Task: estimate the r2SCAN+U+rVV10 result for FeTiO₃ (iron titanium oxide) in Cc, monoclinic.
Answer: net magnetic moment μ 0.00 μ_B/atom